formula, symmetry, theory, result
MgLa2MnO6, R-3, HSE06, a 5.502 angstrom; lattice parameter c 13.23 angstrom; ρ 6.505 g/cm^3; nearest-neighbor distance averaged over all atoms 2.008 angstrom; minimum interatomic distance 1.886 angstrom
TiMnTe4, P-3m1, r²SCAN+rVV10, a 3.834 angstrom; lattice parameter c 12.78 angstrom